First-principles data

Formula & System & Functional & Remark & Thermodynamic threshold energy at 0 K [eV] \\
\hline
reaction RhCl(PF₃)(g) + e⁻ → RhCl(g) + PF₃⁻(g) & - & PBE0-D3(BJ)//ωB97X-D3(BJ) & not checked against measurements; a ground state's spin is unsure & 2.11 \\
the gas-phase dissociative ionization e⁻ + GaMeBr → GaMe + Br⁺ + 2 e⁻ & - & r²SCAN-D4//ωB97X-D3(BJ) & not checked against measurements & 14.46 \\
the gas-phase dissociative ionization e⁻ + Sb(CF3) → Sb + CF3⁺ + 2 e⁻ & - & CCSD(T)//ωB97X-D3(BJ) & not checked against measurements & 11.00 \\
dissociation of an isolated FeO₂ molecule into FeO and O⁻ upon capture of a free electron & - & PBE0-D3(BJ)//ωB97X-D3(BJ) & not checked against measurements; a ground state's spin is unsure & 2.39 \\
gas-phase negative ion formation via e⁻ + GaBrI → GaBr⁻ + I & - & r²SCAN-D4//ωB97X-D3(BJ) & not checked against measurements & 0.74 \\
the gas-phase ion-pair formation e⁻ + TiH3 → TiH2⁺ (rearranged) + H⁻ + e⁻ & - & ωB97M-V//ωB97X-D3(BJ) & not checked against measurements; unsure, as CCSD(T) disagrees & 8.66 \\
the gas-phase dissociative electron attachment e⁻ + Zr(OiPr)3 → Zr(OiPr)2⁻ + OiPr & - & PBE0-D3(BJ)//ωB97X-D3(BJ) & not checked against measurements & 4.57 \\
the gas-phase dissociative ionization e⁻ + HfBr → Hf⁺ + Br + 2 e⁻ & - & CCSD(T)//ωB97X-D3(BJ) & not checked against measurements; includes a large, rough spin-orbit shift; an atom's spin-orbit lowering may be too small & 10.81 \\
dissociative (e,2e) reaction of gas-phase TeHI leading to neutral TeI and the H⁺ ion & - & r²SCAN-D4//ωB97X-D3(BJ) & not checked against measurements & 16.04 \\
Ga(NCO)₂⁻ + NCO channel of dissociative attachment to Ga(NCO)₃ in the gas phase & - & r²SCAN-D4//ωB97X-D3(BJ) & not checked against measurements & 0.98 \\
gas-phase ion-pair formation e⁻ + c-C4F6 → C4F5⁺ (SMILES F[C]1C(F)=C(F)C1(F)F) + F⁻ + e⁻ & parent molecule: hexafluorocyclobutene & ωB97M-V//ωB97X-D3(BJ) & not checked against measurements & 9.67 \\
gas-phase dissociative ionization e⁻ + Ru(EtCp)Me(CO)2 → Ru(EtCp)Me(CO) + CO⁺ + 2 e⁻ & - & r²SCAN-D4//ωB97X-D3(BJ) & not checked against measurements & 16.17 \\